In₂GaSb₃(010) (Imm2), 6.9-Å-thick slab by PW91 → VBM depth below vacuum 4.40 eV
Ga4Se3S (P3m1), neutral H interstitial, under +2% of biaxial strain in the (0001) plane, 32-atom cell, from the pure elements by MACE-MPA-0+D3(BJ) (machine-learned potential) → ΔEf 0.64 eV
beta-Y2Si2O7 (C2/m), neutral Y interstitial, 33-atom cell by DFT-PBEsol → total spin moment ms of the cell 0.995 μB, maximum spin magnetic moment on a single atom 0.193 μB
Zr₂As₃PS₁₂ (Pm) by DFT-PBEsol (remark: doubtful) → hole eff. mass (directional harmonic avg.) 0.839 m_0
ScNbSi₂ (Pmc2₁) by DFT (LDA) → N(E) within ~0.2 eV of EF 0.269 states/eV per atom
ordered Ga₀.₇₅Al₀.₂₅N (P4̄3m), Pb atom occupying an Al lattice site, 1-in-4 replacement by DFT-r2SCAN → ΔE_sub 6.47 eV
CsCl-type VMn(110), 9.9-Å-thick slab by LDA (VWN) (remark: doubtful: it includes the strain energy of another functional's geometry) → surface energy per unit area 3.61 J/m^2
ordered Ga₀.₈Al₀.₂P(100) (Imm2), 7.8-Å-thick slab by PET-OMat-S (machine-learned potential) → surface energy per unit area 0.77 J/m^2
ordered HgS₀.₅Se₀.₅(112̄0) (P3m1), 8.5-Å-thick slab by DFT-PBEsol → VBM depth below vacuum 5.57 eV
CoNiGeSi(010) (Pmc2₁), 5.8-Å-thick slab by vdW-DF2 → work function φ 4.18 eV
WGeSi, (110) slab, thickness of about 12 Å, with substitution of the outermost Ge by C by DFT-PBE → work function φ 4.44 eV
hexagonal-diamond Ge (P6₃/mmc), As at a substitutional site, 1-in-36 replacement by SevenNet-l3i5+D3(BJ) (machine-learned potential) → ΔE_sub 0.15 eV
ordered Sn₀.₂₅Si₀.₇₅ (C2/m), Al atom occupying a Sn lattice site, 1-in-8 replacement by DFT-r2SCAN → N(E) within ~0.4 eV of EF 0.119 states/eV per atom
ordered ZnS₀.₅Se₀.₅ (P3m1), Al atom occupying a Zn lattice site (site 3 of 6), 16.7% Al doping by DFT-r2SCAN → unit-cell edge length a 3.971 Å, unit cell dimension c 18.85 Å, mean distance between the dopant and its 4 nearest neighbours 2.376 Å, change in cell volume per atom 1.587 %
HfFe₂ (Fd3̄m), Zr atom occupying a Hf lattice site, 25% Zr doping by DFT-PBEsol → unit-cell edge length a 6.896 Å, mean distance between the dopant and its 16 nearest neighbours 2.895 Å, change in cell volume per atom 0.404 %
TiTaSiGe (Pmmn) by PET-OMat-S (machine-learned potential) → GH 55.45 GPa, VRH Young's modulus 147.5 GPa, maximum zone-centre vibrational frequency of the computational cell 382.4 cm-1
ordered AlP₀.₅As₀.₅ (Pmn2₁) by DFT-PBEsol → cell volume per atom 21.6 Å³/atom
Hf₂ZrC₂N (P3m1), neutral C self-interstitial, referenced to the elemental phases, 24 atoms per supercell, biaxial ε∥ = +2.4% in (0001) by PET-MAD-S 1.6 (machine-learned potential) → ΔEf 3.48 eV
GaP, neutral Ga self-interstitial, supercell of 32 atoms, under phosphorus-rich conditions by PBE+D3 (remark: doubtful: the cell isn't fully relaxed) → ΔEf 4.85 eV
Ag4Br3Cl (P-43m) by GFN1-xTB (tight binding) → polycrystalline longitudinal elastic wave velocity vl 3.059 km s⁻¹, polycrystalline shear wave velocity 1.048 km s⁻¹, Debye temperature from elastic constants 113.4 K
MgOsO₃ (R3̄c) by DFT-PBE → bulk modulus K 200 GPa
Zn(001) (Fm3̄m), 9.6-Å-thick slab by DFT-PBEsol → surface energy per unit area 1.09 J/m^2; vs measured: Zn (P63/mmc): mean surface energy 0.83 J/m² (solid at melting point)
BiSbTe3 (C2/m), sheet, 1 layer by DFT (LDA) → E_vac − E_CBM 4.54 eV
face-centered cubic Sn(111), 13.9-Å-thick slab by DFT-PBE → nearest-neighbor distance averaged over all atoms 3.274 Å, slab thickness d between the centres of the outermost atoms 10.77 Å, separation of the closest pair of atoms 3.241 Å
L12 Fe3Pt (Pm-3m), (111) surface, 6.4 Å film by DFT-PBE → work function φ 4.79 eV
GeSb₂Te₄ (R3m), 2D form, 2 layers thick by DFT-r2SCAN (remark: doubtful) → VBM depth below vacuum 5.19 eV
BiSb₅Te₉ (Cm), 2D form, 2 layers thick by r2SCAN+rVV10 → E_vac − E_CBM 4.32 eV
ordered Sb₂Se₀.₅Te₂.₅, neutral Te vacancy (site 1 of 3) in a sheet, supercell size: 20 atoms by r2SCAN+D4 (remark: doubtful) → E_vac − E_CBM 4.22 eV
Cd₂ZrO₄ (Fd3̄m), neutral Zr vacancy, relative to the pure elements, supercell of 28 atoms by SCAN (remark: doubtful: it includes the strain energy of another functional's geometry) → ΔEf 15.39 eV
Sc₂Ni₂In(100) (P4/mbm), 7.1-Å-thick slab by DFT-PBEsol → theoretical band-gap energy 0.00 eV
ZrSnGeSiO₈ (I4̄) by DFT-PBEsol → theoretical density 5.992 g cm⁻³, nearest-neighbor distance averaged over all atoms 1.788 Å, unit-cell edge length a 4.772 Å, unit cell dimension c 10.68 Å, average distance between Zr and its 8 nearest neighbours 2.194 Å, average distance between Sn and its 8 nearest neighbours 2.213 Å
Y2C2IBr, P substituting for Br in a sheet, 1 in 4 by vdW-DF2 (remark: doubtful) → work function φ 5.09 eV